DFT results

Crystal	Symmetry	Case	Theory	Remark	Result
4H-SiC	-	Mg(Si)-H(i) associate, 4H polytype, charge +1, spin 1, on the quasi-cubic site of Si, about Cs symmetry, nucleus: H with 1 C at 1.09 Å, part of the defect, 4.47 Å from the atom with the most spin	hybrid DFT (HSE06)	-	isotropic ¹H hyperfine coupling a -2.67 MHz; axial ¹H hyperfine coupling b (A∥ = a + 2b) 0.72 MHz; net spin on the atom (in its Voronoi cell) -0.001 electrons; net s spin on the atom (in its PAW sphere) -0.001 electrons
monoclinic HfO2	P21/c	Sn on Hf's site next to interstitial H, charge 0, spin 1/2, about C1 symmetry, nucleus: H with 1 O at 0.97 Å and 1 Hf at 2.38 Å, part of the defect, 2.67 Å from the atom with the most spin	PBEsol on HSE06 geometries	this charge is never the stable one	isotropic ¹H hyperfine coupling a -2.56 MHz; axial ¹H hyperfine coupling b (A∥ = a + 2b) 3.22 MHz; net spin on the atom (in its Voronoi cell) 0.004 electrons
α-quartz SiO2	-	Hf(Si)-H(i) associate, charge 0, spin 1/2, about C1 symmetry, nucleus: H with 6 O at 2.30 to 2.53 Å and 1 Hf at 2.34 Å, part of the defect and with the most spin	hybrid DFT (HSE06)	this charge is never the stable one	isotropic ¹H hyperfine coupling a 1397 MHz; axial ¹H hyperfine coupling b (A∥ = a + 2b) 5.03 MHz; net spin on the atom (in its Voronoi cell) 0.810 electrons; net s spin on the atom (in its PAW sphere) 0.373 electrons; net p spin on the atom (in its PAW sphere) 0.001 electrons
AlN	-	H(i)-N(i) associate, charge -1, spin 1/2, about Cs symmetry, nucleus: H with 1 N at 1.01 Å, part of the defect, 2.81 Å from the atom with the most spin	hybrid DFT (HSE06)	this charge is never the stable one	isotropic ¹H hyperfine coupling a 75.1 MHz; axial ¹H hyperfine coupling b (A∥ = a + 2b) -7.48 MHz; net spin on the atom (in its Voronoi cell) 0.060 electrons; net s spin on the atom (in its PAW sphere) 0.018 electrons; net p spin on the atom (in its PAW sphere) 0.003 electrons
diamond cubic Si	Fd-3m	Au on Si's site next to interstitial H, charge -1, spin 1/2, about C1 symmetry, nucleus: H with 1 Au at 1.62 Å, part of the defect, 2.62 Å from the atom with the most spin	PBEsol on HSE06 geometries	-	isotropic ¹H hyperfine coupling a -5.33 MHz; axial ¹H hyperfine coupling b (A∥ = a + 2b) -1.35 MHz; net spin on the atom (in its Voronoi cell) 0.019 electrons
sinoite (Si2N2O)	-	P(Si)-H(i) associate, charge +1, spin 1/2, about C1 symmetry, nucleus: H with 2 O at 2.40 to 2.44 Å and 2 N at 2.52 to 2.54 Å, part of the defect and with the most spin	r2SCAN on HSE06 geometries	this charge is never the stable one	isotropic ¹H hyperfine coupling a 1411 MHz; axial ¹H hyperfine coupling b (A∥ = a + 2b) 0.70 MHz; net spin on the atom (in its Voronoi cell) 0.839 electrons
corundum (Al2O3)	-	Si(Al)-H(i) associate, charge +1, spin 1/2, about C1 symmetry, nucleus: H with 2 Al at 1.91 to 1.96 Å and 6 O at 2.01 to 2.06 Å, part of the defect and with the most spin	PBEsol on HSE06 geometries	this charge is never the stable one	isotropic ¹H hyperfine coupling a 1274 MHz; axial ¹H hyperfine coupling b (A∥ = a + 2b) 8.08 MHz; net spin on the atom (in its Voronoi cell) 0.612 electrons
zinc-blende Si0.5Ge0.5	-	V(Si)-H(i) associate, an ordered alloy, charge -1, spin 1, about C3v symmetry, nucleus: H with 1 Ge at 1.53 Å, part of the defect, 2.71 Å from the atom with the most spin	PBEsol on HSE06 geometries	-	isotropic ¹H hyperfine coupling a -0.87 MHz; axial ¹H hyperfine coupling b (A∥ = a + 2b) 0.37 MHz; net spin on the atom (in its Voronoi cell) 0.052 electrons
m-ZrO2	-	H(i) center, charge 0, spin 1/2, about C1 symmetry, nucleus: H with 1 O at 0.98 Å and 1 Zr at 2.36 Å, part of the defect, 2.36 Å from the atom with the most spin	DD-PBE0 on HSE06 geometries	this charge is never the stable one	isotropic ¹H hyperfine coupling a 6.27 MHz; axial ¹H hyperfine coupling b (A∥ = a + 2b) 2.38 MHz; net spin on the atom (in its Voronoi cell) 0.011 electrons
beta-Si3N4	P63/m	P on Si's site next to interstitial H, charge +1, spin 1/2, about C1 symmetry, nucleus: H with 5 N at 2.41 to 2.75 Å and 3 Si at 2.66 to 2.70 Å, part of the defect and with the most spin	r2SCAN on HSE06 geometries	this charge is never the stable one	isotropic ¹H hyperfine coupling a 1377 MHz; axial ¹H hyperfine coupling b (A∥ = a + 2b) 1.13 MHz; net spin on the atom (in its Voronoi cell) 0.795 electrons
ordered Hf0.5Zr0.5O2	No. 7	C(O)-H(i) associate, polar orthorhombic phase, Hf and Zr in alternate (001) planes, charge 0, spin 1/2, on the O site with 2 Hf and 1 Zr at a mean 2.11 Å, about C1 symmetry, nucleus: H with 1 C at 1.10 Å, 1 Zr at 2.43 Å and 2 Hf at 2.48 to 2.54 Å, part of the defect, 1.1 Å from the atom with the most spin	DD-PBE0 on HSE06 geometries	this charge is never the stable one	isotropic ¹H hyperfine coupling a -19.0 MHz; axial ¹H hyperfine coupling b (A∥ = a + 2b) -15.6 MHz; net spin on the atom (in its Voronoi cell) 0.058 electrons
h-BN	P63/mmc	interstitial H next to interstitial H, at the measured lattice, charge +1, spin 1/2, about Cs symmetry, nucleus: H with 1 N at 1.03 Å, part of the defect, 3.1 Å from the atom with the most spin	hybrid DFT (HSE06)	this charge is never the stable one	isotropic ¹H hyperfine coupling a 21.8 MHz; axial ¹H hyperfine coupling b (A∥ = a + 2b) 1.89 MHz; net spin on the atom (in its Voronoi cell) 0.012 electrons; net s spin on the atom (in its PAW sphere) 0.005 electrons
ZnO	-	N(O)-H(i) associate, charge +1, spin 1/2, about Cs symmetry, nucleus: H with 1 N at 1.03 Å, part of the defect, 1.03 Å from the atom with the most spin	r2SCAN on HSE06 geometries	-	isotropic ¹H hyperfine coupling a -41.8 MHz; axial ¹H hyperfine coupling b (A∥ = a + 2b) 21.8 MHz; net spin on the atom (in its Voronoi cell) 0.038 electrons
MgO	-	H(i) center, charge 0, spin 1/2, about Td symmetry, nucleus: H with 4 Mg at 1.86 to 1.87 Å and 4 O at 1.92 to 1.93 Å, part of the defect and with the most spin	hybrid DFT (HSE06)	this charge is never the stable one	isotropic ¹H hyperfine coupling a 1211 MHz; axial ¹H hyperfine coupling b (A∥ = a + 2b) 0.00 MHz; net spin on the atom (in its Voronoi cell) 0.508 electrons; net s spin on the atom (in its PAW sphere) 0.310 electrons; net p spin on the atom (in its PAW sphere) 0.001 electrons
hexagonal GeO2	-	H(i) center, charge 0, spin 1/2, about C1 symmetry, nucleus: H with 1 O at 0.98 Å, part of the defect, 2.82 Å from the atom with the most spin	DD-PBE0 on HSE06 geometries	this charge is never the stable one	isotropic ¹H hyperfine coupling a 20.0 MHz; axial ¹H hyperfine coupling b (A∥ = a + 2b) 5.16 MHz; net spin on the atom (in its Voronoi cell) 0.016 electrons